Formula; Method; Remark; Permeation barrier across the sheet, referenced to the lowest-energy site [eV]
single magnesium adatom on suspended monolayer PtSe₂ (1T polytype) without defects; r2SCAN+rVV10; "not checked against measurements; may not be converged"; 1.90
single Nb adatom on a free-standing pristine GaSe monolayer; RPBE on r2SCAN+rVV10 geometries; "not checked against measurements; the top is a crossing of two electronic states; the highest hop lies on one face, not in the crossing"; 2.53
individual Ir atom on a free-standing 1H-TaS₂ membrane with a single-atom Ta vacancy; RPBE on rev-vdW-DF2 geometries; "not checked against measurements; leaving the opening costs more"; 4.40
single Al atom on free-standing ML 1H-MoTe₂ with one empty Te column; r2SCAN+rVV10; "not checked against measurements; may not be converged; leaving the opening costs more"; 1.03
single Ir atom on suspended single-layer 1T-SnS₂ with one V_S in the top face; r2SCAN+rVV10; not checked against measurements; 2.97
single Ni adatom on a free-standing pristine InSe monolayer; RPBE on r2SCAN+rVV10 geometries; not checked against measurements; 1.40
single Rh atom on freestanding monolayer 1H-MoTe₂ with an O_Te substitutional defect in the upper face; rev-vdW-DF2 on r2SCAN+rVV10 geometries; not checked against measurements; 1.11
single Pd atom on freestanding graphene with an alternating N/O-substituted divacancy of 4 rim atoms; r2SCAN+rVV10; "not checked against measurements; may not be converged; leaving the opening costs more"; 0.47
individual Ir atom on a free-standing 1H-WSe₂ membrane with a single-atom W vacancy; RPBE on r2SCAN+rVV10 geometries; "not checked against measurements; leaving the opening costs more"; 4.17
single Au atom on free-standing monolayer 1H-MoS₂ with a V_MoS3 vacancy complex (one Mo and three neighbouring S, cut from the upper face); r2SCAN+rVV10; "not checked against measurements; leaving the opening costs more"; 0.69
one Ta atom on free-standing monolayer 1H-MoS2 with O in place of both S atoms of one column; rev-vdW-DF2 on r2SCAN+rVV10 geometries; "not checked against measurements; a lower state that displaces an atom of the sheet isn't counted"; 2.92
single Ti atom on freestanding monolayer 1H-MoTe₂ with an O_Te substitutional defect in the upper face; rev-vdW-DF2 on r2SCAN+rVV10 geometries; "not checked against measurements; assumes that the spin changes freely"; 3.76
one Li atom on substrate-free monolayer 1H-MoSe₂ with a Mo-centred vacancy complex that includes all six Se neighbours, three from each face; rev-vdW-DF2 on r2SCAN+rVV10 geometries; "not checked against measurements; the top is a crossing of two electronic states; the empty opening is metastable; assumes that the spin changes freely; leaving the opening costs more; this method shows no barrier at that structure"; -0.04
one Mn atom on free-standing monolayer InSe with one Se vacancy in the upper face; rev-vdW-DF2 on r2SCAN+rVV10 geometries; "not checked against measurements; leaving the opening costs more"; 1.59
one Fe atom on free-standing monolayer GaSe with one Se vacancy in the upper face; RPBE on r2SCAN+rVV10 geometries; "not checked against measurements; leaving the opening costs more"; 2.45
one Hf atom on free-standing monolayer 1H-TaS2 with one Ta vacancy; RPBE on rev-vdW-DF2 geometries; "not checked against measurements; leaving the opening costs more"; 3.74
one Co atom on a substrate-free GaS single layer with an isolated S vacancy in the uppermost S plane; r2SCAN+rVV10; "not checked against measurements; leaving the opening costs more"; 3.13
individual Ru atom on a free-standing 1H-MoS₂ membrane with a single-atom Mo vacancy; r2SCAN+rVV10; "not checked against measurements; leaving the opening costs more"; 5.31
single Ta atom on suspended single-layer 1T-TiS₂ with one V_S in the top face; rev-vdW-DF2 on r2SCAN+rVV10 geometries; "not checked against measurements; the atom pulls one of the sheet's from its place; assumes that the spin changes freely"; 1.63
lone V atom on a substrate-free pristine 1H-MoSe₂ single layer; rev-vdW-DF2 on r2SCAN+rVV10 geometries; "not checked against measurements; the top is a crossing of two electronic states; assumes that the spin changes freely"; 1.52
single Ca adatom on a free-standing pristine InSe monolayer; HSE06+rVV10 on r2SCAN+rVV10 geometries; "not checked against measurements; may not be converged"; 2.16
one Re atom on free-standing monolayer graphene with a V2 defect singly H-terminated at all 4 rim sites; RPBE on r2SCAN+rVV10 geometries; "not checked against measurements; the highest hop lies on one face, not in the crossing; assumes that the spin changes freely; leaving the opening costs more; a lower state that displaces an atom of the sheet isn't counted"; 2.52
one Mo atom on free-standing pristine monolayer WSe₂ in the 1H phase, under 6% biaxial tension; rev-vdW-DF2 on r2SCAN+rVV10 geometries; "not checked against measurements; may not be converged"; 3.38
one Al atom on free-standing pristine monolayer WSe₂ in the 1H phase, under 6% biaxial tension; rev-vdW-DF2 on r2SCAN+rVV10 geometries; not checked against measurements; 1.80
single Rh atom on freestanding graphene with an alternating N/O-substituted divacancy of 4 rim atoms; HSE06+rVV10 on r2SCAN+rVV10 geometries; "not checked against measurements; leaving the opening costs more"; 1.65
single Ni adatom on a free-standing pristine GaS monolayer; RPBE on r2SCAN+rVV10 geometries; not checked against measurements; 1.63
1T-PtS₂ monolayer, free-standing, with adjacent upper-face and lower-face S vacancies at minimum separation and one Hf atom; HSE06+rVV10 on r2SCAN+rVV10 geometries; "not checked against measurements; may not be converged; the empty opening is metastable; leaving the opening costs more; a lower state that displaces an atom of the sheet isn't counted; a site away from the opening is lower"; 0.77
1T-PtS₂ monolayer, free-standing, with adjacent upper-face and lower-face S vacancies at minimum separation and one Mo atom; r2SCAN+rVV10; "not checked against measurements; the empty opening is metastable; assumes that the spin changes freely; leaving the opening costs more; a lower state that displaces an atom of the sheet isn't counted"; 1.30
one Mg atom on free-standing monolayer 1T-SnS2 with two S vacancies, one in each face and as close as they can be; RPBE on r2SCAN+rVV10 geometries; "not checked against measurements; may not be converged"; 2.63
1T-TiS₂ monolayer, free-standing, with adjacent upper-face and lower-face S vacancies at minimum separation and one Ni atom; RPBE on r2SCAN+rVV10 geometries; "not checked against measurements; the empty opening is metastable"; 1.49
single Y adatom on a free-standing pristine GaS monolayer; r2SCAN+rVV10; "not checked against measurements; assumes that the spin changes freely; a lower state that displaces an atom of the sheet isn't counted"; 1.60
single Ru adatom on a free-standing pristine GaSe monolayer; r2SCAN+rVV10; not checked against measurements; 3.75